Crystal; Case; Method; Remark; Result
dissociation of adsorbed CHNH into adsorbed CH and NH on the Si-terminated Mo₅Si₃(110) surface; -; optB88-vdW//rev-vdW-DF2; not checked against measurements; ΔrE for separately adsorbed species -0.85 eV
the L12 Al3Sc(111) / 8.1 Cl atoms per nm² / L12 Al3Sc(111) junction; listed from the bottom up, close-packed rows parallel, the two leads twinned; PBEsol; "the same calculation in r2SCAN missed its lab check; an idealized interface; the parted faces rebuild; a lower structure may exist"; work of separation for the easiest cleavage plane 0.31 J m⁻²